Simulation summary

Within RPBE, the CuPt-ordered GaP$_{0.5}$As$_{0.5}$ (11$\bar{2}$0) surface (6.0 Å film) (remark: doubtful: it includes the strain energy of another functional's geometry) is found to have a specific surface energy of 0.58 J m-2.